Crystal  Functional  Remark  log10 of the upper limit to the high-pressure-limit rate constant (s⁻¹) at 200 °C  log10 of the upper limit to the high-pressure-limit rate constant (s⁻¹) at 300 °C  log10 of the upper limit to the high-pressure-limit rate constant (s⁻¹) at 400 °C
gas-phase reaction [Zn(SMe)2]2 → 2 Zn(SMe)2  a collision-limit estimate on PBE0-D3(BJ)  not checked against measurements  3.9  6.5  8.4
gas-phase reaction Ru(CO)4(PF3) → Ru(CO)3(PF3) + CO  a collision-limit estimate on CCSD(T)//PBE0-D3(BJ)  not checked against measurements  2.8  5.4  7.2
gas-phase reaction GeMe2 → GeMe + Me  a collision-limit estimate on PBE0-D3(BJ)  not checked against measurements; a structure keeps a stray imaginary mode  -11.4  -6.3  -2.8
gas-phase reaction TaF4(OtBu) → TaF4 + OtBu  a collision-limit estimate on PBE0-D3(BJ)  not checked against measurements  -29.3  -20.7  -14.7